SnSiO4 (100) [Pmn21, #31], 5.9 Å film / CHGNet 0.3.0 (machine-learned potential) / surface formation energy 0.43 J m-2
ZrN (10-10) [P63/mmc, #194], 11.1 Å film / PET-MAD-S 1.6 (machine-learned potential) / surface formation energy 2.26 J m-2
full-Heusler Co2MnSi (110), 7.8 Å film / MACE-MPA-0 (machine-learned potential) / surface formation energy 1.96 J m-2
InAlO3 (11-20) [R3m, #160], 9.7 Å film / PBEsol / surface formation energy 1.39 J m-2
C49 TiSi2 (001) [Cmcm, #63], 5.3 Å film / r2SCAN / surface formation energy 1.81 J m-2
MgAl2N2 (11-20) [R-3m, #166], 7.6 Å film / PBE / surface formation energy 1.80 J m-2
Fe (001) [Im-3m, #229], 13.8 Å film / MACE-MPA-0 (machine-learned potential) / surface formation energy 2.50 J m-2 [measured: Fe (δ, Im-3m): mean surface energy 1.91 J/m² (at melting point, in argon, zero creep)]
NbW (100) [Cmmm, #65], 6.5 Å film / PET-OMAD-S (machine-learned potential) / surface formation energy 3.38 J m-2
TiO2(B) [C2/m], (100) surface, 11.6 Å film / LDA / surface formation energy 0.96 J m-2 [measured: TiO2 (rutile, P42/mnm): mean surface energy 2.2 J/m² (surface enthalpy)]
RhCo (100) [C2/m, #12], 12.5 Å film / PBEsol / surface formation energy 2.38 J m-2
cotunnite (PbCl2), (100) facet, 7.5 Å film / PET-MAD-S 1.6 (machine-learned potential) / surface formation energy 0.47 J m-2
collapsed tetragonal CaFe2As2 (100), 3.9 Å film / LDA (remark: doubtful) / surface formation energy 1.63 J m-2